[PBEsol on rescaled r2SCAN geometries] tungsten silicide (WSi2) [I4/mmm, #139], C_i defect, p(CH4) = p(H2) = 1 bar, assuming no compound formation (remark: not checked against measurements): log₁₀ solubility of C (C/host atomic ratio) at 100 °C = -67.2, log₁₀ solubility of C (C/host atomic ratio) at 400 °C = -34.8, log₁₀ solubility of C (C/host atomic ratio) at 800 °C = -19.5
[harmonic transition-state theory on r2SCAN+rVV10//rev-vdW-DF2] Al(CH3)3Cl* + CoCl* → Al(CH3)2Cl* + Co(CH3)Cl* on Co(0001) (remark: the same calculation in rev-vdW-DF2 missed its lab check on barriers; a bond is so stretched that an adsorbate may be little more than its pieces; the barrier may be far too high, as the path may not begin at the reactant's lowest pose; only an estimate, as no saddle converged; a reactant or product has no intact minimum): log10 of the forward rate constant in site⁻¹ s⁻¹ at 200 °C and unit coverages = 5.9, log10 of the forward rate constant in site⁻¹ s⁻¹ at 300 °C and unit coverages = 7.2, log10 of the forward rate constant in site⁻¹ s⁻¹ at 400 °C and unit coverages = 8.0
[HSE06 on r2SCAN geometries] Si (Fd-3m) with Cd on 3.12% of the Si sites (1.5×10²¹ cm⁻³), periodic array of neutral dopants, at the undoped r2SCAN lattice, no spin-orbit coupling (remark: not checked against measurements): theoretical bandgap of the undoped material = 1.142 eV
[r2SCAN] C [Fd-3m], interstitial C at the Frank partial of interstitial type, Burgers vector 1/3⟨111⟩, line along ⟨110⟩, fault plane (111), core structure: 5/7 ring, with every atom fourfold, one defect per 10.1 Å of line (remark: this method missed its lab check in Si): defect–dislocation interaction energy at defect charge q = 0, with attraction counted as positive = 7.92 eV, defect–dislocation interaction energy at defect charge q = +1, with attraction counted as positive = 8.17 eV, defect–dislocation interaction energy at defect charge q = -1, with attraction counted as positive = 8.69 eV
[r2SCAN ΔSCF on r2SCAN+rVV10 geometries] bare (001) surface of monoclinic HfO2, surface Hf atom (bonded to 4 O, and to N of the adsorbate; 0.8 Å below the adsorbate-free surface's top heavy atom) beside reacted SiMe3(NHSiMe3) (split into C3H10NSi (on Hf) and C3H9Si (on O)), surface coverage 0.95 nm⁻² (remark: its lab check passed, but had no case like this; the surface is metastable, as it has a lower form; its calibration, in a metal, may not carry over; other products may be lower; less sure for a transition metal in a compound): Hf 4f7/2 core-level binding energy (CLBE, from the surface's pre-adsorption vacuum level, aligned to one measured peak) = 22.07 eV
[PBEsol] platinum (Pt) [Fm-3m, #225], {100}-microfaceted close-packed step (A step) on the (111) surface, 1 ML high, unreconstructed (remark: not checked against measurements; not resolved from the numerical error): prefactor A of the repulsive energy per unit length A/w² between steps a distance w apart = 594 meV Å
[binary-encounter-Bethe (BEB) theory on G0W0 levels//ωB97X-D3(BJ)] gaseous Ga(vinyl), name: vinylgallium (remark: not checked against measurements): ⟨σ_ion v⟩ for Maxwellian electrons at kT_e = 2 eV = 5.8e-16 m³/s, ⟨σ_ion v⟩ for Maxwellian electrons at kT_e = 3 eV = 3.4e-15 m³/s, ⟨σ_ion v⟩ for Maxwellian electrons at kT_e = 5 eV = 1.7e-14 m³/s, ⟨σ_ion v⟩ for Maxwellian electrons at kT_e = 10 eV = 7.4e-14 m³/s
[G0W0@ωB97X-D3(BJ)//ωB97X-D3(BJ)] gaseous GaCl2(NEt2), name: dichloro(diethylamido)gallium (remark: not checked against measurements): ionization energy of occupied level 2, counted from the highest, degenerate levels grouped = 11.6 eV, ionization energy of occupied level 3, counted from the highest, degenerate levels grouped = 11.7 eV, ionization energy of occupied level 4, counted from the highest, degenerate levels grouped = 12.2 eV, ionization energy of occupied level 5, counted from the highest, degenerate levels grouped = 12.3 eV, ionization energy of occupied level 6, counted from the highest, degenerate levels grouped = 12.7 eV, ionization energy of occupied level 7, counted from the highest, degenerate levels grouped = 12.9 eV